DD-PBE0 on HSE06 geometries predicts that a Co_La center in A-type lanthanum oxide (charge -2, spin 1, about C1 symmetry, nucleus: La with 7 O at 2.33 to 2.99 Å, 3.43 Å from the atom with the most spin, mean of 2 alike) (remark: hardly checked against measurements for such a metal; the isotropic part lacks core polarization) has an isotropic ¹³⁹La hyperfine coupling a of -2.84 MHz and an axial ¹³⁹La hyperfine coupling b (A∥ = a + 2b) of -0.30 MHz.
HSE06-D3(BJ)//r2SCAN+rVV10 gives the etch step (*O)3Si(OH) + HF(g) → (*O)2SiF(OH) + *OH (HF breaking the Si-O back bond, with a neighbouring group of the surface as the proton's relay) on a-SiO2 with 4.1 OH/nm² (site with one Si atom initially bonded to four O atoms (1.60, 1.63, 1.64, 1.64 Å), 1.45 nm² surface cell) (remark: not checked against measurements; one patch of a glass that a learned potential made; one site of one small amorphous model; the surface is metastable, as it has a lower form) a reaction energy (from the separated reactants to the product) of 0.25 eV and a reaction energy (from the separated reactants to the product, at the best site found) of -1.56 eV.